{"compound": "Ru6GaAl5", "space_group": "Immm", "method": "r²SCAN", "spectral reflectance R(λ) at 450 nm [%]": 35, "spectral reflectance R(λ) at 550 nm [%]": 22, "spectral reflectance R(λ) at 633 nm [%]": 63, "spectral reflectance R(λ) at 650 nm [%]": 72}
{"compound": "Ca2Ge4NiRh", "space_group": "Amm2", "method": "r²SCAN", "spectral reflectance R(λ) at 450 nm [%]": 41, "spectral reflectance R(λ) at 550 nm [%]": 41, "spectral reflectance R(λ) at 633 nm [%]": 44, "spectral reflectance R(λ) at 650 nm [%]": 45}
{"compound": "MnPd4Pt4", "space_group": "I4/mmm", "method": "r²SCAN", "spectral reflectance R(λ) at 450 nm [%]": 60, "spectral reflectance R(λ) at 550 nm [%]": 64, "spectral reflectance R(λ) at 633 nm [%]": 68, "spectral reflectance R(λ) at 650 nm [%]": 68}
{"compound": "ScTe2", "space_group": "Cmcm", "method": "r²SCAN+rVV10", "spectral reflectance R(λ) at 450 nm [%]": 36, "spectral reflectance R(λ) at 550 nm [%]": 42, "spectral reflectance R(λ) at 633 nm [%]": 42, "spectral reflectance R(λ) at 650 nm [%]": 42}
{"compound": "Fe4Ni3Si", "space_group": "Immm", "method": "r²SCAN", "spectral reflectance R(λ) at 450 nm [%]": 56, "spectral reflectance R(λ) at 550 nm [%]": 58, "spectral reflectance R(λ) at 633 nm [%]": 60, "spectral reflectance R(λ) at 650 nm [%]": 60}
{"compound": "MgSc4Se8Y", "space_group": "R3m", "method": "r²SCAN+rVV10", "spectral reflectance R(λ) at 450 nm [%]": 30, "spectral reflectance R(λ) at 550 nm [%]": 22, "spectral reflectance R(λ) at 633 nm [%]": 20, "spectral reflectance R(λ) at 650 nm [%]": 19}
{"compound": "BNb4Se5", "space_group": "C2/m", "method": "r²SCAN", "spectral reflectance R(λ) at 450 nm [%]": 38, "spectral reflectance R(λ) at 550 nm [%]": 44, "spectral reflectance R(λ) at 633 nm [%]": 51, "spectral reflectance R(λ) at 650 nm [%]": 52}
{"compound": "LaTe3Y2", "space_group": "P-3m1", "method": "r²SCAN+rVV10", "spectral reflectance R(λ) at 450 nm [%]": 10, "spectral reflectance R(λ) at 550 nm [%]": 22, "spectral reflectance R(λ) at 633 nm [%]": 41, "spectral reflectance R(λ) at 650 nm [%]": 44}
{"compound": "La2PdAu", "space_group": "Pmc21", "method": "r²SCAN", "spectral reflectance R(λ) at 450 nm [%]": 43, "spectral reflectance R(λ) at 550 nm [%]": 51, "spectral reflectance R(λ) at 633 nm [%]": 51, "spectral reflectance R(λ) at 650 nm [%]": 52}
{"compound": "MgSi", "space_group": "P21/m", "method": "r²SCAN", "spectral reflectance R(λ) at 450 nm [%]": 58, "spectral reflectance R(λ) at 550 nm [%]": 52, "spectral reflectance R(λ) at 633 nm [%]": 50, "spectral reflectance R(λ) at 650 nm [%]": 50}
{"compound": "BiHfSe", "space_group": "C2/m", "method": "r²SCAN+rVV10", "spectral reflectance R(λ) at 450 nm [%]": 42, "spectral reflectance R(λ) at 550 nm [%]": 45, "spectral reflectance R(λ) at 633 nm [%]": 50, "spectral reflectance R(λ) at 650 nm [%]": 51}
{"compound": "Au2La2Sb", "space_group": "P4/mbm", "method": "r²SCAN+rVV10", "spectral reflectance R(λ) at 450 nm [%]": 49, "spectral reflectance R(λ) at 550 nm [%]": 47, "spectral reflectance R(λ) at 633 nm [%]": 57, "spectral reflectance R(λ) at 650 nm [%]": 58}
{"compound": "Ca2Ge3Pt4Si", "space_group": "P-4m2", "method": "r²SCAN", "spectral reflectance R(λ) at 450 nm [%]": 44, "spectral reflectance R(λ) at 550 nm [%]": 60, "spectral reflectance R(λ) at 633 nm [%]": 67, "spectral reflectance R(λ) at 650 nm [%]": 67}
{"compound": "Y2HfRh2", "space_group": "P4/mbm", "method": "r²SCAN", "spectral reflectance R(λ) at 450 nm [%]": 56, "spectral reflectance R(λ) at 550 nm [%]": 52, "spectral reflectance R(λ) at 633 nm [%]": 50, "spectral reflectance R(λ) at 650 nm [%]": 51}
{"compound": "BaIn6Pt", "space_group": "P4/mmm", "method": "r²SCAN", "spectral reflectance R(λ) at 450 nm [%]": 62, "spectral reflectance R(λ) at 550 nm [%]": 61, "spectral reflectance R(λ) at 633 nm [%]": 58, "spectral reflectance R(λ) at 650 nm [%]": 58}
{"compound": "Ca5GaPt2", "space_group": "I4/mcm", "method": "r²SCAN", "spectral reflectance R(λ) at 450 nm [%]": 55, "spectral reflectance R(λ) at 550 nm [%]": 55, "spectral reflectance R(λ) at 633 nm [%]": 59, "spectral reflectance R(λ) at 650 nm [%]": 59}